CaVO2H (P4/mmm)
functional: DFT-r2SCAN
remark: not the ground state; doubtful
density ρ: 4.054 g cm⁻³
avg. NN distance rNN: 1.977 Å
lattice parameter a: 3.820 Å
lattice constant c: 3.482 Å
avg. NN distance at the Ca site (12 neighbors): 2.623 Å

KGaO2 (P63/mmc)
functional: DFT-PBEsol
static εr: 11.7

GaCuCl4 (I-4, no. 82)
functional: BEEF-vdW
me*: 0.58 m0

TiBaO3 (Amm2, no. 38)
functional: DFT-HSE06
computed Eg: 3.71 eV
experiment: TiBaO3 (tetragonal, P4mm): band gap 3.3 eV

TiSnPtS6 (R3), +2.4% biaxial strain in the (0001) plane
functional: vdW-DF-C09
remark: doubtful: the cells may differ in a second way, such as a distortion that only some of them made, so their differences needn't come from the stated change; without LO-TO splitting
highest-frequency Γ mode without LO–TO splitting: 320 cm⁻¹

Cd2CaLi2Te4 (C2/m, no. 12)
functional: DD-PBE0
computed Eg: 2.20 eV

Pd3AgCu2 (P-3m1)
functional: r2SCAN+D3(BJ)
DOS near EF (about ±0.2 eV): 0.433 states/eV per atom

Cs3H2F (Immm), +1.5% biaxial strain in the (001) plane, other dimensions held
functional: PBEsol+D3(BJ)
computed smallest valence-to-conduction band gap at the same k-point: 2.683 eV

ZnCuY (C2/m, no. 12)
functional: DFT-r2SCAN
atomic volume: 18.5 Å³/atom

InAg2BS4 (I-4, no. 82), +3% biaxial strain parallel to (001), zero out-of-plane strain
functional: DFT-r2SCAN
strain energy: 16.62 meV per atom
⟨σ∥⟩ (tension positive): 4.083 GPa

Hg2Cd3SeTe4 (R3m, no. 160)
functional: Stillinger-Weber (force field)
polycrystalline shear modulus in the Voigt-Reuss-Hill approximation: 18.93 GPa
Young's modulus (Voigt–Reuss–Hill average): 49.74 GPa
second-order elastic constant C11: 71.93 GPa
second-order elastic constant C12: 31.77 GPa
second-order elastic constant C13: 29.51 GPa
second-order elastic constant C33: 74.72 GPa

Co5Pd (P-3m1)
functional: MEAM (force field)
lowest zone-centre optic mode frequency (negative when imaginary): 74.37 cm⁻¹

HfSiO4 (I41/amd), +1.5% uniaxial strain along [001]
functional: SevenNet-l3i5 (machine-learned potential)
lowest zone-centre optic mode frequency (negative when imaginary): 131.7 cm⁻¹

4H-ZnS, +3.6% biaxial strain parallel to (0001), zero out-of-plane strain
functional: DFT (LDA)
strain energy: 27.78 meV per atom
⟨σ∥⟩ (tension positive): 6.030 GPa

ZrCaO3 (Pm-3m, no. 221), in the unit cell of CaGeO3
functional: DFT-PBEsol
lowest zone-centre optic mode frequency (negative when imaginary): -363.6 cm⁻¹

CaAg2Zn2 (I4/mmm)
functional: DFT-HSE06
lowest zone-centre optic mode frequency (negative when imaginary): 76.14 cm⁻¹

MgVO3 (Cmcm), -0.8% biaxial strain in the (100) plane
functional: revTPSS
maximum site-projected spin moment: 0.971 Bohr magnetons

VCu3O3Te (R3m, no. 160)
functional: DFT-r2SCAN
remark: without LO-TO splitting
highest-frequency Γ mode without LO–TO splitting: 741 cm⁻¹

In2Ir (P-62m, no. 189)
functional: DFT-PBEsol
lowest zone-centre optic mode frequency (negative when imaginary): 78.39 cm⁻¹

AlBN2 (Pm, no. 6), +0.75% (100) biaxial strain
functional: rev-vdW-DF2
computed Eg: 1.60 eV

Pd7Fe (Fm-3m, no. 225)
functional: DFT-PBEsol
computed Eg: 0.00 eV

Ti6PdAs2 (P-62m)
functional: PET-OMat-S (machine-learned potential)
enthalpy of formation: -0.63 eV per atom

Sr5BaSi2O10 (Fmm2, no. 42)
functional: DFT-PBEsol
polycrystalline shear modulus in the Voigt-Reuss-Hill approximation: 36.13 GPa
Young's modulus (Voigt–Reuss–Hill average): 93.67 GPa
frequency of the highest optical mode at Γ in the computed cell: 916.0 cm⁻¹
ΔE_mix vs. I4/mcm Ba3SiO5 and I4/mcm Sr3SiO5: 20.64 meV per atom
ν_VRH: 0.296
polycrystalline longitudinal sound velocity: 4.974 km/s

Pt3Pd3Hf2 (Fmmm, no. 69)
functional: DFT (LDA)
remark: doubtful: it includes the strain energy of another functional's geometry
ΔE_mix vs. Pm-3m HfPd3 and Pm-3m HfPt3: -24.05 meV per atom